Computed values

Q: What does N12 give for PbGe3Si14C2 (space group Pm)?
A: The volume per atom is 18.7 Å³ per atom.